Simulation summary

According to r2SCAN+rVV10 shifted to the HSE06 gap, Rb6MgBr8 [Fm-3m] has an onset of direct absorption at 10 per μm of 6.46 eV, a direct absorption at 589 nm of 0.00 per μm and an efficiency of an ideal solar cell 0.5 μm thick by direct absorption of 0.0 %.